First-principles data

Formula; System; Method; Remark; Result
same-side Se divacancy in free-standing single-layer 1T-HfSe2; -; r2SCAN+rVV10; "a shallow level, mostly set by the cell's size; depends on the cell's size; an unsure charge correction; such values missed their lab check"; "transition level above valence band (+2/+1) 0.48 eV; transition level below conduction band (+2/+1) 0.47 eV; transition level relative to the vacuum level (+2/+1) -5.42 eV"
the gas-phase dissociative electron attachment e⁻ + GaH3(OMe2) → GaH3⁻ + Me2O; -; ωB97M-V//ωB97X-D3(BJ); not checked against measurements; thermochemical threshold energy at 0 K 0.38 eV
amorphous In-Ga-Zn oxide (In:Ga:Zn = 4:2:3); Ga atom (bonded to 4 O at 1.80 to 1.86 Å), defect-free, quenched sample 6; r²SCAN; "such values missed their lab check; a learned potential made the glass"; "quadrupole coupling C_Q of ⁷¹Ga 15.1 MHz; field-gradient asymmetry η 0.21"
H interstitial in 1:4:1 (In:Ga:Zn) amorphous In-Ga-Zn oxide; simulation cell of 174 atoms, sample ID 6; DD-PBE0; "a learned potential made the glass; not checked against measurements"; "transition level below conduction band (+1/-1, between each charge's most stable site, counting only the hydride at -1) 0.11 eV; transition level below conduction band (+1/-1, between each charge's most stable site) 0.39 eV"
clean (111) surface of copper in comparison with amorphous SiO2 bearing 4.1 OH per square nanometer; "initial uptake of HfCl4 after the inhibitor 2,2,6,6-tetramethyl-3,5-heptanedione (enol) (100 Pa; a layer with a one-molecule gap in each cell wherever it stays), precursor pressure at the surface 10 Pa"; transition-state theory on rev-vdW-DF2//r2SCAN+rVV10 (no better than guessing on published processes); "this method missed its lab check on sticking probabilities; first steps on ideal surfaces, not a film's selectivity; one patch of a glass that a learned potential made; the limits are for a further step that takes 1 s or no time; the slab has a lower form; this approach missed its lab check on selectivity; uptake on Cu(111) is rough; uptake on SiO2 may be too low"; "lower limit of log10 of the uptake rate on Cu(111) over that on SiO2 (150 °C) -8.7; lower limit of log10 of the uptake rate on Cu(111) over that on SiO2 (250 °C) -9.8; lower limit of log10 of the uptake rate on Cu(111) over that on SiO2 (350 °C) -10.1; upper limit of log10 of the uptake rate on Cu(111) over that on SiO2 (150 °C) 0.1; upper limit of log10 of the uptake rate on Cu(111) over that on SiO2 (250 °C) 0.4; upper limit of log10 of the uptake rate on Cu(111) over that on SiO2 (350 °C) 0.9"
gas-phase reaction SbH2(NCO) → SbH + HNCO; -; r2SCAN-D4//PBE0-D3(BJ); "not checked against measurements; the products need a change of spin"; activation enthalpy at 298 K (one step) 186.3 kJ/mol
gas-phase reaction Sc(OiPr)3 + NH3 → Sc(NH2)(OiPr)2 + iPrOH; -; CCSD(T)//PBE0-D3(BJ); not checked against measurements; reaction enthalpy at 298 K 78.9 kJ/mol
amorphous Ta2O5; reaction Ta-O + NH3 → Ta-NH2 + H-O of one molecule with one Ta-O bond, at one 2.07 Å bond picked as typical, with the attacked Ta bonded to 6 O, and the leaving O to 3 Ta at angles of 106° and 106° to the bond; PBE0-D3(BJ) on r2SCAN+rVV10 geometries; "the same calculation in r2SCAN+rVV10 missed its lab check on reaction energies; a learned potential made the glass; other bonds change too; the search is unsure in glasses with a metal; the attacked bond doesn't fully break"; reaction energy (from the free gas and the empty glass, negative if favourable) 1.39 eV